Crystal & System & Theory & Remark & First-intermediate (adduct) electronic energy relative to the free reactants [kJ mol⁻¹] & Electronic energy of the second transition state relative to the separated reactants (Si-O forms and Ge-O breaks) [kJ/mol] & Electronic energy of the second intermediate relative to the separated reactants (with the bond whole) [kJ/mol] & Electronic energy of the third transition state relative to the separated reactants (Ge-O forms, Ge-Si breaks, O-O breaks and H transfer) [kJ/mol] \\
\hline
the aqueous oxidation of the Ge-Si bond of Ge(OH)2F-SiH3 (a cluster model of SiGe) by peracetic acid & 3 further explicit waters, etchant at 1 mol/L, multistep oxidation & ωB97M-V/SMD//B3LYP-D4 & this method missed its lab check & -30.1 & -2.1 & -8.0 & -4.0 \\